Calculated properties

HSE run on SrLaRu (Cmcm) finished: density of states within about 0.2 eV of the Fermi level = 0.974 states/eV per atom
AM05 run on Pb2SiGe3 (Cm), at 6 GPa finished: density of states within about 0.2 eV of the Fermi level = 0.081 states/eV per atom
LDA run on InGa2N2As (P3m1), +1.2% (10-10) biaxial strain finished: density of states within about 0.2 eV of the Fermi level = 0.103 states/eV per atom
LDA run on MoRuAl (I4mm) finished: density of states within about 0.2 eV of the Fermi level = 0.510 states/eV per atom, mean Fermi velocity = 4.449 10⁵ m/s
r2SCAN+rVV10 run on Y2InAl (Amm2), with the lattice vectors of Y2InSn finished: density of states within about 0.2 eV of the Fermi level = 0.818 states/eV per atom
HSE run on TaRu5 (P4/mmm) finished: density of states within about 0.2 eV of the Fermi level = 0.770 states/eV per atom
vdW-DF3-opt2 run on HgBiP (P3m1) finished: density of states within about 0.2 eV of the Fermi level = 0.314 states/eV per atom
HISS run on NiAgIn (Imma) finished: density of states within about 0.2 eV of the Fermi level = 0.310 states/eV per atom
LDA run on InAl3N3Sb (Pm) finished: density of states within about 0.2 eV of the Fermi level = 0.160 states/eV per atom
BLYP run on Zr2Nb2CoIrSi4 (C222) finished: density of states within about 0.2 eV of the Fermi level = 0.918 states/eV per atom, spin polarisation near the Fermi level = -7.83 %, largest spin moment on one atom = 0.888 μB
r²SCAN run on FeSi2 (Fm-3m), +1.2% biaxial strain in the (001) plane finished: density of states within about 0.2 eV of the Fermi level = 0.839 states/eV per atom, mean Fermi velocity = 4.248 10⁵ m/s, energy relative to the unstrained cell = 1.108 meV/atom, mean in-plane stress, positive in tension = 1.523 GPa
GGA-PBEsol run on BaCuAs (P-6m2) finished: density of states within about 0.2 eV of the Fermi level = 0.350 states/eV per atom, mean Fermi velocity = 1.683 10⁵ m/s, shear modulus (Hill average) = 37.35 GPa, Young's modulus (Hill average) = 92.64 GPa, elastic constant C11 = 123.7 GPa, elastic constant C12 = 39.81 GPa
BEEF-vdW run on AgCuZn2 (I-4m2) finished: density of states within about 0.2 eV of the Fermi level = 0.238 states/eV per atom, mean Fermi velocity = 12.52 10⁵ m/s, Drude plasma energy (mean over directions) = 8.469 eV, Drude plasma energy (in the basal plane) = 9.089 eV, resistivity times mean free path, ρλ (mean over directions) = 9.264 10⁻¹⁶ Ω m², resistivity times mean free path, ρλ (in the basal plane) = 8.242 10⁻¹⁶ Ω m²
WC run on Sc2C (P-3m1) finished: density of states within about 0.2 eV of the Fermi level = 0.913 states/eV per atom, mean Fermi velocity = 2.116 10⁵ m/s
vdW-DF-cx run on Cu3Si (Pm-3m) finished: density of states within about 0.2 eV of the Fermi level = 0.289 states/eV per atom, mean Fermi velocity = 9.699 10⁵ m/s
GGA-PBEsol run on Ti3W (Amm2) finished: density of states within about 0.2 eV of the Fermi level = 1.544 states/eV per atom, mean Fermi velocity = 2.427 10⁵ m/s, Drude plasma energy (mean over directions) = 4.476 eV, resistivity times mean free path, ρλ (mean over directions) = 7.980 10⁻¹⁶ Ω m²